| crystal | case | functional | distance from the In atom to its nearest neighbour, F (charge +1) [Å] | displacement of the In atom from the lattice site (charge +1) [Å] | distance from the In atom to its nearest neighbour, F (charge -1) [Å] | displacement of the In atom from the lattice site (charge -1) [Å] | distance from the In atom to its nearest neighbour, F (charge -3) [Å] | displacement of the In atom from the lattice site (charge -3) [Å] |
|---|---|---|---|---|---|---|---|---|
| α-CaF₂ | indium-on-calcium substitution | HSE06 | 2.20 | 0.00 | 2.62 | 0.00 | 2.55 | 0.64 |